First-principles data

At the HSE06 hybrid DFT level, substitutional Tc on the Al site in AlN (charge +1, spin 1/2, about Cs symmetry, nucleus: Al with 4 N at 1.87 to 1.92 Å, 2.97 Å from the atom with the most spin, mean of 2 alike) shows a ²⁷Al quadrupolar coupling constant of 5.06 MHz, an EFG asymmetry (Vxx − Vyy)/Vzz of 0.80, a net unpaired spin inside the atomic Voronoi polyhedron of 0.002 electrons, a site-projected net spin of s character (PAW sphere) of 0.001 electrons and a local p-channel spin population (PAW-sphere projection) of 0.001 electrons.